First-principles data

polar orthorhombic (Pca21) ZrO2 with Sr on 3.12% of the cation sites and compensating vacancies on 1.56% of the O sites, stress-free, one quasi-random Zr31SrO63 cell, uniform polarization reversal with oxygen crossing the cation planes, through Pbcm | PBEsol (remark: the same calculation in r2SCAN+rVV10 missed its lab check; real films switch at far lower fields) | intrinsic coercive field from the path's steepest slope (forward) 15.1 MV/cm | intrinsic coercive field from the path's steepest slope (backward) 15.1 MV/cm
Ga2O3 with an amorphous structure, Ga atom (neighbours O at 1.84, 1.87, 1.91 and 1.93 Å; nearest metal Ga at 2.94 Å; 1.76 Å from the defect) at an O vacancy (charge +1; the missing O was bonded to 3 Ga; nearest metals Ga at 1.7 Å, Ga at 1.8 Å, Ga at 2.1 Å, Ga at 3.1 Å and Ga at 3.1 Å) | r2SCAN (remark: a learned potential made the glass; this form is never the stable one in HSE06) | net s spin on the atom (in its PAW sphere) 0.014 electrons | net p spin on the atom (in its PAW sphere) 0.013 electrons | net d spin on the atom (in its PAW sphere) 0.007 electrons
amorphous In-Ga oxide (In:Ga = 1:2), In atom (bonded to 7 O at 2.05 to 2.56 Å), defect-free, quenched sample 1 | LAK on r²SCAN geometries (remark: such values missed their lab check, which had only other elements; a learned potential made the glass; the sign means little, as η is near 1) | quadrupole coupling C_Q of ¹¹⁵In -156 MHz
AlMeCl2 adsorbed on Ir(111), with a quarter layer of O in fcc hollows (2×2), coverage 0.98 per nm², intact | rev-vdW-DF2 (remark: at best metastable, as a reacted form is lower in r2SCAN+rVV10) | shortest bond from adsorbate Al to surface O 1.83 Å
bare NiSi(010), in the setting Pnma, whose b is the shortest axis, C atom (bonded to O and Mo, and to Si and Ni of the surface) of intact adsorbed Mo(CO)6, coverage 0.89 per nm² | RPBE ΔSCF on r²SCAN+rVV10 geometries (remark: its lab check passed, but had no case like this; the thin slab distorts; the surface is metastable, as it has a lower form; at best metastable, as a reacted form is lower; a bond of the surface opens) | core-level C 1s binding energy (from the Fermi level, calibrated to one measured line) 284.11 eV
2H-WS2 (P63/mmc) substitutionally doped with niobium to 5.7×10²⁰ cm⁻³ (3.12% of the tungsten sites), ordered uncharged dopants in a bulk layered crystal, r2SCAN+rVV10-optimized lattice of the undoped material, spin-orbit effects ignored | r²SCAN on r²SCAN+rVV10 geometries (remark: not checked against measurements) | Fermi level below the valence band edge 0.328 eV | Fermi level below the conduction band edge 1.443 eV
amorphous SiO2 with 4.1 Si-CH3 groups/nm², reaction BuSH → SBu* + H* (by S-H scission, opening one of the surface's Si-O bonds; BuSH = butanethiol), 1.45 nm² periodic slab, gas held at 10 Pa | transition-state theory on optB88-vdW//r²SCAN+rVV10 (remark: r2SCAN+rVV10 missed its lab check on sticking probabilities; may include the release of crowding strain; one patch of a glass that a learned potential made; the slab may have a lower form) | Arrhenius activation energy of the reaction from the adsorbed state (250 °C) 1.22 eV | log10 of the rate constant of the reaction from the adsorbed state in s⁻¹ (250 °C) -0.1 | log10 of the reverse rate constant in s⁻¹ (250 °C) 7.1 | log10 of the forward rate per site in s⁻¹, ignoring the reverse reaction (250 °C) -5.9
vacuum-separated Hf0.5Zr0.5O2 (100) slab containing 8 cation planes and constructed from the tetragonal structure (space group P42/nmc), indices defined for lattice constants 3.6, 3.6, 5.2 Å, hafnium and zirconium occupying alternate planes, double-sided adsorption with 5 H2O per side in a 37 Å² cell | one-shot HSE06 on r²SCAN+rVV10 orbitals and geometries (remark: the same calculation in r2SCAN+rVV10 missed its lab check; rough, as the bare film leaves this phase) | energy change from the bare film (per H2O taken up, negative if favorable) -0.819 eV
reaction Mo(N(CH3)2)* + H* → Mo* + HN(CH3)2* on Mo/N-terminated β-Mo2N(001) | harmonic transition-state theory on optB88-vdW//rev-vdW-DF2 (remark: the same calculation in rev-vdW-DF2 missed its lab check on barriers; the saddle is only one stage's, and another may be higher; DFT didn't follow the whole path) | log10 of the forward rate constant in s⁻¹ (200 °C, per site at unit coverages) -1.3 | log10 of the forward rate constant in s⁻¹ (300 °C, per site at unit coverages) 1.4 | log10 of the forward rate constant in s⁻¹ (400 °C, per site at unit coverages) 3.3 | log10 of the backward rate constant in s⁻¹ (300 °C, per site at unit coverages) 7.3
bare cubic TaN(100), distorted, reaction MoO2Cl2 → MoO2Cl* + Cl*, 1.54 nm² of surface per supercell | optB88-vdW//r²SCAN+rVV10 (remark: not checked against measurements; a structure isn't fully relaxed; its electronic state is in doubt; the ideal slab's distortion is peculiar to this cell; the product is barely a minimum) | reaction energy (from the separated reactants to the adsorbed products) -5.09 eV
product complex of the gas-phase ligand exchange Mo(CH2CHCH2)Cp(CO)2 + BH3 → MoHCp(CO)2 + BH2CH2CHCH2, multiplicity = 1 | ωB97M-V//ωB97X-D3(BJ) (remark: not checked against measurements) | enthalpy at 298 K relative to the separated reactants -80.0 kJ/mol
gas-phase dissociative ionization e⁻ + Zr(MeCp)(OMe) → Zr(MeCp) + OCH3⁺ (rearranged) + 2 e⁻ | B2GP-PLYP-D3(BJ)//ωB97X-D3(BJ) (remark: not checked against measurements; a ground state's spin is unsure; an electronic state is unsure) | thermochemical threshold energy at 0 K 12.70 eV